Computed values

With PBE+D3(BJ), we obtain for Al$_4$Sr [No. 139] (remark: doubtful: it includes the strain energy of another functional's geometry) a formation energy per atom of -0.20 eV/atom.

Calculations on LiNa$_2$Sb$_3$S$_6$ [No. 10] with DFT-PBEsol (remark: doubtful: it includes the strain energy of another functional's geometry) yield a formation energy per atom of -0.64 eV/atom.

With rev-vdW-DF2, we obtain for NbSTe [No. 164] (P3m1 order with 25% unlike pairs) (remark: doubtful: it includes the strain energy of another functional's geometry) a formation energy per atom of -0.77 eV/atom.

With SevenNet-0 (machine-learned potential), we obtain for NbCoSe$_4$ [No. 187] (remark: doubtful: it includes the strain energy of another functional's geometry) a formation energy per atom of -0.51 eV/atom.

Calculations on Rh$_6$ScC$_2$Te$_2$ [No. 6] with PET-OMAD-S (machine-learned potential) yield a formation energy per atom of -0.14 eV/atom.

With DFT-PBEsol, we obtain for CoReSi$_2$ [No. 4] a formation energy per atom of -0.47 eV/atom.

Calculations on WCo6 [I4/mmm] with DFT-PBEsol yield a formation energy per atom of 0.09 eV/atom.

With PET-OMat-S (machine-learned potential), we obtain for CoFeMn$_2$ [No. 25] a formation energy per atom of 0.01 eV/atom.